Computed values

When RuY2Cl2 (R-3m, #166) is calculated with r2SCAN+rVV10 (remark: the magnetic order is undecided), the largest atomic moment is 0.40 μB, the magnetisation is 0.05 T, the size of the spin polarisation at Fermi level is 48 % and the lead of parallel spins over the best other order is 0.0 meV per magnetic atom. When Zn4CuLi (P-3m1, #164) is calculated with DFT (r2SCAN), the net moment is 0.0 μB per atom. We ran r2SCAN, on the structure from HSE06 on La4(BH4)2(BO3)3(OH) (C2) and found that its electronic permittivity in r2SCAN is 3.33. Experimentally, SrTa2O6 (Pnma) has a band gap of 4.4 eV (orthorhombic). We ran hybrid DFT (HSE06) on SrTa2O6 (Pnma) and found that its calculated least direct gap is 4.86 eV. We ran r2SCAN+rVV10 on tin monophosphide (SnP) (P2/m, #10) and found that its net moment is 0.0 μB per atom. When RbHgBr3 (Pnma) is calculated with r2SCAN+rVV10, the density is 5.26 g/cm³, the energy above competing phases is 16 meV/atom and the cohesive energy is 2.34 eV/atom. When Pb4CuNi3Zr4 (P-43m, #215) is calculated with DFT (r2SCAN), the density is 9.89 g/cm³, the energy above competing phases is 28 meV/atom, the cohesive energy is 4.73 eV/atom and the states at Fermi level is 0.31 per eV per atom. When double perovskite cesium silver antimony chloride is calculated with DFT (r2SCAN), the hole mass in the heaviest direction is 0.479 mₑ, the holes' distance to the next band at their edge is 1.28 eV, the greatest mass of either carrier in any direction is 0.48 mₑ and the greater of the two carriers' density-of-states masses is 1.32 mₑ.